Compound  Theory  Remark  Result
Fm-3m NaI(100) on Pnna GeAsSe(001)  r2SCAN+rVV10 with HSE06 band edges  -  VBO (NaI relative to GeAsSe) -0.0377 eV; CBO (NaI relative to GeAsSe) 2.15 eV
stack of two PdTe2 monolayers  r2SCAN+rVV10  this method failed a lab check: work of separation  separation work 0.571 J m-2
cubic BaSnO3(110) deposited on monoclinic BiScO3(010)  r2SCAN+rVV10 with HSE06 band edges  -  VBO (BaSnO3 relative to BiScO3) -0.545 eV; CBO (BaSnO3 relative to BiScO3) -1.55 eV
cubic Ir(111) grown on cubic Nb3Ge(111)  r2SCAN+rVV10  -  interface separation energy 4.80 J m-2; shortest distance across the interface 2.54 Å; work function of Ir minus that of Nb3Ge 1.92 eV
MoSSe/PtS2 heterobilayer  r2SCAN+rVV10  -  binding energy between the layers 16.2 meV/Å²; d_interlayer 3.46 Å; interfacial dipole shift -0.0940 eV
orthorhombic Ru5Si3(110) grown on trigonal CaI2(0001)  r2SCAN+rVV10  -  shortest distance across the interface 2.70 Å; interface dipole (ID) 0.586 eV
cubic SrF2(110) deposited on cubic CoAl2O4(110)  r2SCAN+rVV10 with HSE06 band edges  -  VBO (SrF2 relative to CoAl2O4) -3.34 eV; CBO (SrF2 relative to CoAl2O4) 0.643 eV
tetragonal Pt3Ge(101) grown on cubic Xe(111)  r2SCAN+rVV10  this method failed a lab check: work of separation  interface separation energy 0.277 J m-2